First-principles data

Crystal, System, Theory, Remark, C–H bond length [Å], Height h above the top non-H atom of the adsorbate-free slab [Å]
"dried amorphous SiO2, with strained, exposed Si and 1.4 free OH per nm²", "C atom (bonded to H and 2 C; C-C 1.37 to 1.44 Å) of intact adsorbed MgCp2, coverage 0.69 per nm²", r²SCAN+rVV10, "one small patch, and a learned potential made the glass; the surface is metastable, as it has a lower form; partly dissociated, with a bond stretched by over 18%; at best metastable, as a reacted form is lower", 1.08, 2.5